Compound & Case & Method & Remark & Result \\
\hline
(001) surface of monoclinic HfO2, bare and reconstructed & recoil ejection of O from the surface, kick along the outward normal to the O atom, which has 3 O-Hf bonds to the surface and lies 1.59 Å below the highest atom, 1.06 nm² cell at 0 K & r2SCAN molecular dynamics & not checked against measurements & estimated outward translational energy of the desorbed O atom after a recoil of 12.32 eV 0.27 eV; estimated outward translational energy of the desorbed O atom after a recoil of 14.1 eV 2.60 eV \\
bare tetragonal SrTiO3(001), SrO-ended & recoil ejection of O from the surface, kick along the outward normal to the O atom, which has 1 O-Ti and 4 O-Sr bonds to the surface and is outermost, 1.21 nm² cell at 0 K & r2SCAN molecular dynamics & not checked against measurements & estimated outward translational energy of the desorbed O atom after a recoil of 12.47 eV 3.05 eV \\
O-modified TiN(100) (11.2 O nm⁻² added to the bare surface) & recoil ejection of O from the surface, kick along the outward normal to the O atom, which has 2 O-Ti bonds to the surface and is outermost, 0.71 nm² cell at 0 K & r2SCAN molecular dynamics & not checked against measurements & estimated outward translational energy of the desorbed O atom after a recoil of 10.04 eV 0.25 eV; estimated outward translational energy of the desorbed O atom after a recoil of 12.35 eV 2.95 eV \\
O/Al(110) at a coverage of 4.4 atoms/nm² & recoil ejection of O from the surface, kick along the outward normal to the O atom, which has 2 O-Al bonds to the surface and is outermost, 0.90 nm² cell at 0 K & r2SCAN molecular dynamics & not checked against measurements & estimated outward translational energy of the desorbed O atom after a recoil of 10.63 eV 0.05 eV; estimated outward translational energy of the desorbed O atom after a recoil of 11.21 eV 1.24 eV; estimated outward translational energy of the desorbed O atom after a recoil of 12.25 eV 2.68 eV \\
O/Ru(10-10) at a coverage of 4.4 atoms/nm² & recoil ejection of O from the surface, kick along the outward normal to the O atom, which has 3 O-Ru bonds to the surface and is outermost, 0.92 nm² cell at 0 K & r2SCAN molecular dynamics & not checked against measurements & estimated outward translational energy of the desorbed O atom after a recoil of 8.658 eV 2.46 eV \\